{"formula": "hydroxylated bixbyite Y2O3(111), with 3.1 bridging OH per nm², after adsorbing 4.1 HF per nm²", "case": "1.94 nm² cell", "xc": "r2SCAN+rVV10", "remark": "from a provisional projection", "mean H-O ICOHP (added H bonded to 1 O) [eV]": -9.36, "mean H-O bond order ICOBI (added H bonded to 1 O)": 0.82}
{"formula": "hydroxylated m-HfO2(-111) (2.3 nm⁻² terminal OH, 2.3 nm⁻² bridging OH) with 6.1 nm⁻² adsorbed HCl", "case": "surface unit cell of 1.31 nm²", "xc": "r2SCAN+rVV10", "remark": "from a provisional projection", "mean H-O ICOHP (added H bonded to 1 O) [eV]": -8.79, "mean H-O bond order ICOBI (added H bonded to 1 O)": 0.70}
{"formula": "rearranged configuration of a-Al2O3 with surface OH after HF adsorption at 1.8 molecules/nm²", "case": "surface unit cell of 1.11 nm²", "xc": "r2SCAN+rVV10", "remark": "a rebuilt layer, which a real surface needn't reach; from a provisional projection; one patch of a glass that a learned potential made", "mean H-O ICOHP (added H bonded to 1 O) [eV]": -9.27, "mean H-O bond order ICOBI (added H bonded to 1 O)": 0.78}
{"formula": "hydroxylated rutile SnO2(110), with 4.7 terminal OH and 4.7 bridging OH per nm², after adsorbing 0.8 HCl per nm²", "case": "surface unit cell of 1.29 nm²", "xc": "r2SCAN+rVV10", "remark": "from a provisional projection; sensitive to the slab's thickness", "mean H-O ICOHP (added H bonded to 1 O) [eV]": -8.06, "mean H-O bond order ICOBI (added H bonded to 1 O)": 0.60}
{"formula": "rearranged amorphous SiO2 with free OH groups after adsorption of 2.8 HF/nm²", "case": "surface unit cell of 1.45 nm²", "xc": "r2SCAN+rVV10", "remark": "a rebuilt layer, which a real surface needn't reach; from a provisional projection; one patch of a glass that a learned potential made", "mean H-O ICOHP (added H bonded to 1 O) [eV]": -9.31, "mean H-O bond order ICOBI (added H bonded to 1 O)": 0.77}
{"formula": "initially bare anatase TiO2(101), after adsorbing 2.6 HF per nm²", "case": "1.16 nm² cell", "xc": "r2SCAN+rVV10", "remark": "from a provisional projection", "mean H-O ICOHP (added H bonded to 1 O) [eV]": -9.32, "mean H-O bond order ICOBI (added H bonded to 1 O)": 0.78}
{"formula": "rearranged configuration of a-InGaZnO4 with surface OH after HCl adsorption at 1.7 molecules/nm²", "case": "surface unit cell of 1.16 nm²", "xc": "r2SCAN+rVV10", "remark": "a rebuilt layer, which a real surface needn't reach; from a provisional projection; one patch of a glass that a learned potential made", "mean H-O ICOHP (added H bonded to 1 O) [eV]": -8.99, "mean H-O bond order ICOBI (added H bonded to 1 O)": 0.70}
{"formula": "fluorinated (010) face of β-phase Ga2O3 in a rearranged configuration with both terminal and bridging F atoms, after adsorbing 0.7 molecules of HF per square nanometer", "case": "surface unit cell of 1.37 nm²", "xc": "r2SCAN+rVV10", "remark": "a rebuilt layer, which a real surface needn't reach; from a provisional projection", "mean H-O ICOHP (added H bonded to 1 O) [eV]": -9.12, "mean H-O bond order ICOBI (added H bonded to 1 O)": 0.73}